DFT results

## La3V2N6 (I4/mmm)
r²SCAN, Reuss's bound at 300 K results
bulk modulus in the Reuss approximation at T = 300 K from the r2SCAN meta-GGA: 155.0 GPa